Crystal	System	Functional	Remark	Mean Al nearest-neighbour bond length [Å]	Shortest Al nearest-neighbor distance [Å]	Largest distance from Al to a nearest neighbor [Å]	Displacement of the Al atom from its ideal lattice site [Å]	Average nearest-neighbor distance of the replaced atom in the undoped crystal [Å]
wurtzite CdS (P63mc) with Al on 1.39% of the Cd sites (2.8×10²⁰ cm⁻³)	periodic array of neutral dopants, at the undoped r2SCAN+rVV10 lattice, site symmetry 3m	r2SCAN	not checked against measurements	2.285	2.285	2.287	0.01	2.534